Computed values

Q: What does rev-vdW-DF2 with HSE06 band edges give for Pd on Mo's site in 2H-MoTe2 (P63/mmc) (with the pure elements as reservoirs) (remark: not checked against measurements)?
A: The E_form (E_F at midgap) is 1.82 eV and the ground-state defect charge for E_F − E_V = E_g/2 is 0.00 e.

Task: estimate the HSE result for Fe incorporated on the In sublattice in ordered In0.25Al0.75P (P-43m) (ordered alloy, elemental reference states for all atomic chemical potentials) (remark: a hybrid suits this metal reservoir poorly; not checked against measurements).
Answer: E_form (E_F at midgap) 0.72 eV, ground-state defect charge for E_F − E_V = E_g/2 -1 e, charge-state 0 formation energy (E_F at the VB maximum) 0.91 eV and charge-state -1 formation energy (E_F at the VB maximum) 1.93 eV

Task: estimate the r2SCAN with HSE06 band edges result for the Ni interstitial in ordered Mg0.5Zn0.5O (Pmc21) (ordered alloy, elemental reference states for all atomic chemical potentials) (remark: a lower state may be missing; an unsure finite-size correction; not checked against measurements).
Answer: E_form (E_F at midgap) 1.88 eV and ground-state defect charge for E_F − E_V = E_g/2 2 e

Q: What does HSE give for Sn incorporated on the Te sublattice in rhombohedral bismuth(III) telluride (Wyckoff site 6c, coordinated by 3 Bi and 2 Te at an average distance of 3.36 Å, chemical potentials set to those of the pure elements) (remark: not checked against measurements)?
A: The E_form (E_F at midgap) is 1.40 eV, the ground-state defect charge for E_F − E_V = E_g/2 is 0.00 e, the charge-state 0 formation energy (E_F at the VB maximum) is 1.40 eV and the charge-state -1 formation energy (E_F at the VB maximum) is 1.89 eV.

Task: estimate the r2SCAN with HSE06 band edges result for the Ag interstitial in ordered Ga0.125Al0.875N (Cm) (ordered alloy, elemental reference states for all atomic chemical potentials) (remark: a lower state may be missing; not checked against measurements).
Answer: E_form (E_F at midgap) 7.65 eV and ground-state defect charge for E_F − E_V = E_g/2 1 e

Q: What does HSE give for Nb incorporated on the Pb sublattice in ordered PbZr0.5Ti0.5O3 (R3m) (Wyckoff 3a site with 9 O neighbours, mean distance 2.77 Å, chemical potentials set to the elemental phases) (remark: a lower state may be missing; a hybrid suits this metal reservoir poorly; not checked against measurements)?
A: The E_form (E_F at midgap) is -2.49 eV, the ground-state defect charge for E_F − E_V = E_g/2 is 3 e, the charge-state +3 formation energy (E_F at the VB maximum) is -8.37 eV, the charge-state +2 formation energy (E_F at the VB maximum) is -5.93 eV, the charge-state +1 formation energy (E_F at the VB maximum) is -2.88 eV and the charge-state 0 formation energy (E_F at the VB maximum) is 0.27 eV.

Q: What does rev-vdW-DF2 with HSE06 band edges give for the K interstitial in boron carbide (Cm) (chemical potentials referenced to the elemental phases) (remark: a lower state may be missing; not checked against measurements)?
A: The E_form (E_F at midgap) is 9.58 eV and the ground-state defect charge for E_F − E_V = E_g/2 is 1 e.

Q: What does r2SCAN+rVV10 with HSE06 band edges give for the Si interstitial in ordered AlSb0.5As0.5 (P-4m2) (ordered alloy, elemental reference states for all atomic chemical potentials) (remark: a lower state may be missing; not checked against measurements)?
A: The E_form (E_F at midgap) is 2.81 eV and the ground-state defect charge for E_F − E_V = E_g/2 is 2 e.